Simulation summary

| formula | space group | theory | ΔH_f [eV per atom] |
|---|---|---|---|
| Sr(BrO₃)₂ | Fdd2 | r²SCAN | -0.73 |